Computed values

Compound  Case  Method  Remark  Core-level shift (CLS) of O 1s from its mean binding energy inside the pristine (defect-free) amorphous SiO<sub>2</sub> [eV]  Initial-state contribution to the O 1s core-level shift relative to the mean line position inside defect-free amorphous SiO<sub>2</sub> [eV]  Core-hole screening part of the oxygen 1s XPS peak shift from the mean position inside the defect-free amorphous SiO<sub>2</sub> layer [eV]
SiO<sub>2</sub>/Si(110)  O atom (bonded to 1 Si at 1.60 Å and 1 P at 1.61 Å with an angle of 146°; bonded to the added P; 2.9 Å into the amorphous SiO2 from the interface) at a Si dangling bond (backed by three O) with P in place of the Si (charge 0; 4.3 Å into the amorphous SiO2 from the interface) in a stack  PBEsol ΔSCF on HSE06 geometries  atoms' shifts narrowly missed their lab check; one small model of the interface  -0.08  0.27  -0.35